Calculated properties

## Tl2Ba2CaCu2O8 (space group I4/mmm)
PBE0 results
unit-cell parameter a: 3.865 Å
unit-cell edge length c: 29.953 Å
experiment: a = 3.856, c = 29.186 Å